Computed values

compound, space group, system, theory, remark, a_iso(¹⁴N) [MHz], nitrogen-14 anisotropic hyperfine parameter (A∥ − a)/2 [MHz], quadrupolar coupling constant C_Q for nitrogen-14 [MHz], net spin within the atom's Voronoi cell [electrons]
wurtzite AlN, P6_3mc, "Zr atom occupying an Al lattice site paired with an Y atom occupying an Al lattice site, charge -1, spin 1, about Cs symmetry, nucleus: N with 2 Al at 1.80 Å, 1 Zr at 2.10 Å and 1 Y at 2.25 Å, 2.1 Å from the atom with the most spin", PBEsol on HSE06 geometries, sensitive to the k-mesh, -1.90, -0.60, 0.66, 0.095